First-principles data

cubic NaLi₂Sb in Fm-3m by HSE12 => lowest zone-centre optic mode frequency (negative when imaginary) 142.5 cm⁻¹
tetragonal BSb (boron antimonide) in P4₂/mnm by HSE06 hybrid DFT => lowest zone-centre optic mode frequency (negative when imaginary) 38.10 cm⁻¹
Sc2Ru2Al in Immm, on the lattice of Sc2Co2Al by r2SCAN meta-GGA => lowest zone-centre optic mode frequency (negative when imaginary) 105.8 cm⁻¹
Mg4HfSnO8 in F-43m by r2SCAN meta-GGA => lowest zone-centre optic mode frequency (negative when imaginary) 136.4 cm⁻¹, orientation-averaged phonon thermal conductivity at room temperature 18.85 W/(m K), Tr(κ_L)/3 at room temperature with zero isotopic mass variance 19.27 W/(m K)
trigonal MgBi₂O₆ in P-31m by r2SCAN meta-GGA => lowest zone-centre optic mode frequency (negative when imaginary) 49.11 cm⁻¹
tetragonal HfGaAl₂ in P4/mmm by DFT-LDA => lowest zone-centre optic mode frequency (negative when imaginary) 125.2 cm⁻¹
HgScAu2Si2 in P-6m2, +1.5% biaxial strain in the (0001) plane by DFT (PBEsol) => lowest zone-centre optic mode frequency (negative when imaginary) 66.72 cm⁻¹
tetragonal Ti₂Ru₃Al in P4/mmm, biaxial ε_∥ = +3.6%, (001) plane by HSE06 hybrid DFT => lowest zone-centre optic mode frequency (negative when imaginary) 107.5 cm⁻¹
MgSc2InN in P4/mmm by MACE-MPA-0 (machine-learned potential) => lowest zone-centre optic mode frequency (negative when imaginary) 108.5 cm⁻¹
tetragonal Sc₂RuCd₂ in I4/mmm, fixed Sc₂RuZn₂ cell by DFT (PBEsol) => lowest zone-centre optic mode frequency (negative when imaginary) 121.8 cm⁻¹
tetragonal CdHg₂Zn₂Te₅ in I-4m2 by MACE-MPA-0 (machine-learned potential) => lowest zone-centre optic mode frequency (negative when imaginary) 23.09 cm⁻¹
hcp ruthenium metal, uniaxially strained by +2% along [1-100] by PET-MAD-S 1.6 (machine-learned potential) => lowest zone-centre optic mode frequency (negative when imaginary) 186.0 cm⁻¹
Pt5SnSb in P4/mmm by DFT (PBEsol) => lowest zone-centre optic mode frequency (negative when imaginary) 64.24 cm⁻¹
tetragonal ZrCoNiSi₂ in I-4m2, uniaxially strained by -1% along [001] by HSE06 hybrid DFT => lowest zone-centre optic mode frequency (negative when imaginary) 166.7 cm⁻¹
tetragonal Li₃Hg₂In₃Te₈ in P-4 by SevenNet-l3i5 (machine-learned potential) => lowest zone-centre optic mode frequency (negative when imaginary) 20.40 cm⁻¹
rhombohedral Hf₃Al₂B₄ in R32 by PET-OMAD-S (machine-learned potential) => lowest zone-centre optic mode frequency (negative when imaginary) 109.2 cm⁻¹
rhombohedral NaLi₂AsBr₆ in R-3 by r2SCAN meta-GGA => lowest zone-centre optic mode frequency (negative when imaginary) 62.63 cm⁻¹, one-third of the trace of the high-frequency dielectric tensor 3.817, mean long-wavelength refractive index 1.954, linear birefringence (e-ray index minus o-ray index) -0.198
rhombohedral Zr₂RuAl₃ in R-3m by HSE06 hybrid DFT => lowest zone-centre optic mode frequency (negative when imaginary) 107.8 cm⁻¹
monoclinic FeCr₂S₄ (iron chromium sulfide) in C2/m, at 12 GPa by DFT (PBEsol) => lowest zone-centre optic mode frequency (negative when imaginary) 190.7 cm⁻¹
monoclinic BiSbTe₅ in Cm, uniaxially strained by -1% along [010] by PET-MAD-S 1.6+D3(BJ) (machine-learned potential) => lowest zone-centre optic mode frequency (negative when imaginary) 36.69 cm⁻¹
tetragonal GdTeSe₂O in P4/nmm, sheared by +3.6% between the [100] and [001] axes by DFT (PBEsol) => lowest zone-centre optic mode frequency (negative when imaginary) 35.06 cm⁻¹
LiZn2GaS4 in I-42m, at 5 GPa by r2SCAN meta-GGA => lowest zone-centre optic mode frequency (negative when imaginary) 99.63 cm⁻¹, one-third of the trace of the high-frequency dielectric tensor 5.088, mean long-wavelength refractive index 2.256, linear birefringence (e-ray index minus o-ray index) 0.022
trigonal Hg₃Zn₅S₅Se₃ in P3m1, +2.4% biaxial strain in (0001), no Poisson relaxation by r2SCAN meta-GGA => lowest zone-centre optic mode frequency (negative when imaginary) 15.06 cm⁻¹
orthorhombic CaAg₂GeS₄ in I222 by DFT (PBEsol) => lowest zone-centre optic mode frequency (negative when imaginary) 46.68 cm⁻¹